Compound; Symmetry; System; Method; Result; expt.
cinnabar mercury(II) telluride; P3₁21, #152; (101̄0) surface plane, film 10.9 angstroms in thickness; HSE06@PBE; electron affinity 4.0 eV; HgTe (F-43m): electron affinity = 5.5 eV
rock salt NaCl; Fm3̄m, #225; (001) surface plane, film 11.2 angstroms in thickness; PBE; calculated band gap 5.0 eV; bulk NaCl (NaCl structure, Fm-3m): band gap = 8.5 eV (approximate value)